r2SCAN gives Sr2TiO(AsO4)2 (#9) a spontaneous polarisation of 12.6 μC/cm², a switching barrier upper bound of 2.8 meV/atom, a polar well depth upper bound of 2.8 meV/atom, an ideal switching field upper bound of 4.2 MV/cm and a non-polar reference's energy above the crystal of 2.8 meV/atom.
r2SCAN+rVV10 predicts that AlSbO3 (P212121) has a spontaneous polarisation of 0.0 μC/cm².
r2SCAN+U gives ZnMnO2 (#33) a spontaneous polarisation of 81.3 μC/cm², a switching barrier upper bound of 39.5 meV/atom, a polar well depth upper bound of 37.4 meV/atom, an ideal switching field upper bound of 18.0 MV/cm and a non-polar reference's energy above the crystal of 37.4 meV/atom.
r2SCAN gives CuInS2 (copper indium sulfide) (#33) a spontaneous polarisation of 60.6 μC/cm², a switching barrier upper bound of 151 meV/atom, a polar well depth upper bound of 151 meV/atom, an ideal switching field upper bound of 31.5 MV/cm and a non-polar reference's energy above the crystal of 151 meV/atom.
r2SCAN+U gives Ba2FeInO5 (#74) a spontaneous polarisation of 0.0 μC/cm².
r2SCAN+rVV10 predicts that Tl2S (P31m) has a spontaneous polarisation of 3.5 μC/cm², a switching barrier upper bound of 0.2 meV/atom, a polar well depth upper bound of 0.2 meV/atom and a non-polar reference's energy above the crystal of 0.2 meV/atom.
r2SCAN gives Y2Ti2O7 (yttrium dititanate) (#4) a spontaneous polarisation of 22.3 μC/cm², a switching barrier upper bound of 37.1 meV/atom, a polar well depth upper bound of 28.3 meV/atom, an ideal switching field upper bound of 76.1 MV/cm and a non-polar reference's energy above the crystal of 28.3 meV/atom.
r2SCAN+rVV10 predicts that Cd2ZnSe2S (Cmc21) has a spontaneous polarisation of 52.4 μC/cm², a switching barrier upper bound of 120 meV/atom, a polar well depth upper bound of 120 meV/atom, an ideal switching field upper bound of 26.5 MV/cm and a non-polar reference's energy above the crystal of 120 meV/atom.